Simulation summary

Ti2IrO6 in P2_1/c by SCAN -> maximum magnetic moment on an individual atom 0.30 μB, saturation magnetization 0.00 T, energy advantage of parallel spin alignment over the best alternative arrangement -25 meV per magnetic atom
Mn2FeRu in P4/mmm by r²SCAN -> maximum magnetic moment on an individual atom 3.63 μB, saturation magnetization 0.72 T, abs(P(E_F)) 47 %, energy advantage of parallel spin alignment over the best alternative arrangement -215 meV per magnetic atom
CuSc2O4 in P2_1/c by r2SCAN+rVV10 (remark: the magnetic order is undecided) -> maximum magnetic moment on an individual atom 0.65 μB, saturation magnetization 0.15 T, energy advantage of parallel spin alignment over the best alternative arrangement 0.0 meV per magnetic atom
Nb2SeS2 in P1 by r2SCAN+rVV10 -> maximum magnetic moment on an individual atom 1.12 μB, saturation magnetization 0.12 T, energy advantage of parallel spin alignment over the best alternative arrangement 3 meV per magnetic atom
Fe4Al3Ge in I4/mmm by r²SCAN -> maximum magnetic moment on an individual atom 2.27 μB, saturation magnetization 0.00 T, abs(P(E_F)) 0.00 %, energy advantage of parallel spin alignment over the best alternative arrangement -102 meV per magnetic atom
V3Si2O5(OH)4 in P31m by r2SCAN+U (remark: the magnetic order is undecided) -> maximum magnetic moment on an individual atom 2.20 μB, saturation magnetization 0.00 T, energy advantage of parallel spin alignment over the best alternative arrangement -129 meV per magnetic atom
Co2In2Si3 in P-3m1 by r²SCAN -> maximum magnetic moment on an individual atom 0.86 μB, saturation magnetization 0.00 T, abs(P(E_F)) 0.00 %, energy advantage of parallel spin alignment over the best alternative arrangement -4 meV per magnetic atom
α-Ni2P2O7 in P21/c by r2SCAN+U (remark: the magnetic order is undecided) -> maximum magnetic moment on an individual atom 1.74 μB, saturation magnetization 0.10 T, energy advantage of parallel spin alignment over the best alternative arrangement -1 meV per magnetic atom
ZnNbF6 in P42nm by r²SCAN (remark: the magnetic order is undecided) -> maximum magnetic moment on an individual atom 0.47 μB, saturation magnetization 0.00 T, energy advantage of parallel spin alignment over the best alternative arrangement 0.0 meV per magnetic atom
LaV3O6 in P2_12_12_1 by r2SCAN+U (remark: the magnetic order is undecided) -> maximum magnetic moment on an individual atom 1.51 μB, saturation magnetization 0.00 T, energy advantage of parallel spin alignment over the best alternative arrangement -19 meV per magnetic atom
LaCr3 in R-3m by r²SCAN -> maximum magnetic moment on an individual atom 2.96 μB, saturation magnetization 0.00 T, abs(P(E_F)) 0.00 %
NiSe4 in P21/c by r2SCAN+rVV10 -> maximum magnetic moment on an individual atom 0.25 μB, saturation magnetization 0.02 T, abs(P(E_F)) 20 %